Computed values

With r2SCAN+rVV10, we obtain for the reaction RuCp2 → C10H9Ru* + H* (by C-H scission; RuCp2 = bis(cyclopentadienyl)ruthenium) at a full inhibitor layer of acetic acid (bound by AcOH → C2H3O2* + ½ H2; 6.7 per nm²), less one molecule per cell, on clean Cu(111) (supercell area of 1.48 nm²) (remark: an unconfirmed saddle; the inhibitors move aside, over an unknown barrier) a net Bader charge of the reacting Cu atom at the TS of 0.19 e, a net Bader charge of the reacting C atom at the TS of -0.29 e and a net Bader charge of the reacting H atom at the TS of -0.07 e.